## NbPd6Cu [P4/mmm], neutral Pd-on-Cu antisite, 32-atom cell
DFT (r2SCAN) results
electronic density of states near the Fermi level (within about 0.4 eV): 0.743 states/eV per atom

## Ti3AlC [#12]
SG4 results
electronic density of states near the Fermi level (within about 0.4 eV): 0.689 states/eV per atom